| formula | symmetry | case | functional | remark | result |
|---|---|---|---|---|---|
| tetragonal CdBaO2 | P4/nmm, no. 129 | - | PBEsol+D3(BJ) | - | ΔEf -1.86 eV atom⁻¹ |
| triclinic C12H12Cl4AgN2 | P-1, no. 2 | - | LDA | doubtful: a missing or small moment may come from starting with too little spin, or none | N(E) within ~0.4 eV of EF 0.085 states/eV per atom |
| orthorhombic Ga3AlPt4Mg2 | Fmm2, no. 42 | - | r²SCAN | - | ΔEf -0.79 eV atom⁻¹ |
| MnPd4Ag | P-1 | - | r²SCAN | - | calculated bandgap energy 0.00 eV |
| NiAg5In4 | C2/m | +1.2% biaxial strain in the (001) plane | rMS-RPBEl | - | N(E) within ~0.2 eV of EF 0.438 states/eV per atom |
| Al2Te5 | C2/m | on the lattice of Tl2Te5 | mTASK | - | N(E) within ~0.2 eV of EF 0.412 states/eV per atom |
| rhombohedral In2ZnGeO6 | R3, no. 146 | - | SevenNet-l3i5+D3(BJ) (machine-learned potential) | - | K0 140 GPa |
| Sr2YBiO2Te3 | Cm | - | r²SCAN | - | me* 0.74 mₑ |
| orthorhombic BaSeBr | Immm, no. 71 | in the unit cell of BaSBr | r2SCAN+D4 | - | calculated smallest valence-to-conduction band gap at the same k-point 2.124 eV |
| monoclinic AlScN2 | C2/m, no. 12 | in the unit cell of InAlN2 | r²SCAN | - | calculated bandgap energy 1.30 eV |
| tetragonal Y4Ce4Ba | I4/mmm, no. 139 | - | SevenNet-0 (machine-learned potential) | doubtful: it relaxed to a cell whose proportions differ from the given one's by over 8%; without LO-TO splitting | highest-frequency Γ mode without LO–TO splitting 117 cm⁻¹ |
| orthorhombic Ga2Ca2O5 | Ima2, no. 46 | -2.4% strain applied along the [010] axis | r²SCAN | - | median ħω of optical transitions 9.738 eV; total energy per atom referenced to zero strain 3.996 meV atom⁻¹; uniaxial tensile stress (negative in compression) -4.221 GPa |
| orthorhombic AlInS2 | Pnma, no. 62 | - | HSE06 | - | calculated smallest valence-to-conduction band gap at the same k-point 1.720 eV |
| orthorhombic FeCr | Pmma, no. 51 | - | RPA@r2SCAN | doubtful: it includes the strain energy of another functional's geometry | ΔEf 0.22 eV atom⁻¹ |
| monoclinic Al3In2N5 | C2/m, no. 12 | (001) biaxial strain, ε∥ = +2%, ε⊥ = 0 | r²SCAN | - | me* 0.22 mₑ |
| orthorhombic NiTiSi3 | Cmmm, no. 65 | in the unit cell of ZrNiSi3 | AM05 | - | N(E) within ~0.2 eV of EF 0.315 states/eV per atom |